| compound | space group | system | functional | remark | result |
|---|---|---|---|---|---|
| BaCeO2F2 | R3m | - | PBE+U | - | mean atomic volume 17.1 Å³/atom |
| YScInN3 | I4mm | - | DFT (r2SCAN) | doubtful | effective mass of electrons 0.34 m_0 |
| RhPb2 (101) | I4/mcm | thickness t = 8.8 Å | optB88-vdW | - | electronic DOS in a window of about ±0.2 eV centered on the Fermi energy 0.574 states/eV per atom |
| HfZrTiN3 | P3m1 | S substitutional on N (SN) (next to 3 Hf and 3 Zr), 16.7% S-doped | DFT-PBEsol | - | electronic DOS in a window of about ±0.4 eV centered on the Fermi energy 0.353 states/eV per atom |
| Ga6PAs5 | P3m1 | In substitutional on Ga (InGa) (site 1 of 6), substituted fraction x = 1/18 | DFT (r2SCAN) | - | energy of substitution 0.15 eV |
| Sn3GeS4Se4 | P3m1 | atomically thin sheet, N = 2 layers | vdW-DF-C09 | doubtful | conduction band minimum below the vacuum level 5.86 eV |
| orthorhombic GeS | Pnma | sheet, 1 layer | DFT (r2SCAN) | doubtful: it includes the strain energy of another functional's geometry | heat of formation -0.22 eV per atom |
| WAs2 | C2/m | (100) surface, 16.0 Å film | CHGNet 0.3.0 (machine-learned potential) | - | E_surf 0.65 J/m² |
| TaW2 (001) | Fmmm | thickness t = 13.5 Å | DFT-PBE | - | work function 4.48 eV |
| Y3TiO6 | R3 | - | DFT-PBE | - | heat of formation -3.31 eV per atom |
| Hf3ZrS8 | P2/m | atomically thin sheet, 1-layer-thick film | rev-vdW-DF2 | - | IP 6.62 eV |
| Mg2SnSiN4 (100) | I-4 | thickness t = 7.1 Å | PBE+D3 | doubtful: it includes the strain energy of another functional's geometry | E_surf 3.08 J/m² |
| ScAlN2 | P3m1 | - | hybrid DFT (HSE06) | - | calculated minimum direct energy gap 4.615 eV |
| HfSi4C5 | I-4 | neutral C self-interstitial (C(i)), 40-atom supercell, referenced to the pure elements | vdW-DF-cx | doubtful: it includes the strain energy of another functional's geometry | energy of formation 4.38 eV |
| Zn2SeTe (11-20) | P3m1 | thickness t = 8.3 Å | PET-MAD-S 1.6+D3(BJ) (machine-learned potential) | - | E_surf 0.44 J/m² |
| PbLi2Sn (110) | Fm-3m | thickness t = 7.4 Å | WC | doubtful: it includes the strain energy of another functional's geometry | E_surf 0.63 J/m² |
| ScGa3O6 | R3 | - | DFT (LDA) | - | mean atomic volume 9.9 Å³/atom |
| W2TaMoGe2Si6 | I4mm | - | DFT-PBEsol | - | calculated bandgap energy 0.00 eV |
| Ti3SnSe8 | P-3m1 | atomically thin sheet, 1-layer-thick film | DFT (LDA) | doubtful | electronic DOS in a window of about ±0.2 eV centered on the Fermi energy 0.234 states/eV per atom |
| W2Mo (110) | Cmme | thickness t = 5.1 Å | PET-MAD-S 1.6 (machine-learned potential) | - | E_surf 3.49 J/m² |
| CaMn2Ge2 | I4/mmm | (100) surface, 3.9 Å film | DFT (LDA) | - | work function 3.87 eV |
| molybdenum mononitride (MoN) | P6_3/mmc | (10-10) slab, thickness t = 12.4 Å | DFT-PBE | - | E_surf 1.96 J/m² |
| SiGe | Pnma | (001) surface, 10.3 Å film, hydrogen-capped | DFT-PBE | - | conduction band minimum below the vacuum level 3.71 eV |
| W3MoB8 | P3m1 | - | PET-MAD-S 1.6 (machine-learned potential) | - | heat of formation -0.38 eV per atom |